NaCr(SeO3)2 [P3] was studied in r2SCAN+U, where its volume equals 13.9 Å³ per atom.